Computed values

formula; case; theory; remark; ¹⁷O quadrupole coupling C_Q (eQV_zz/h) [MHz]
amorphous InGaZnO4 (a-InGaZnO4); O atom (bonded to 2 In and 2 Zn at 1.97 to 2.19 Å), pristine structure from quench run 1; LAK on r²SCAN geometries; "such values missed their lab check; a learned potential made the glass"; -2.94